When PdSn4 (No. 12) is calculated with rev-vdW-DF2, the DOS within ~0.4 eV of EF is 0.444 states/eV per atom.
When the (100) surface plane of WP2 (No. 12) (slab thickness = 11.1 Å) is calculated with PET-OMat-S (machine-learned potential), the surface formation energy is 1.39 J/m^2.
When the (010) surface plane of VPd11 (No. 65) (slab thickness = 17.4 Å) is calculated with r2SCAN meta-GGA, the DOS within ~0.2 eV of EF is 1.184 states/eV per atom.
We ran r2SCAN meta-GGA on ordered Hf1.5Zr0.5Ni3 (No. 8) and found that its theoretical density is 10.90 g/cm3, its average distance from each atom to its closest neighbor is 2.441 Å, its lattice parameter a is 8.496 Å, its length of lattice vector b is 4.932 Å, its length of lattice vector c is 7.115 Å and its β (conventional cell) is 90.10 degrees.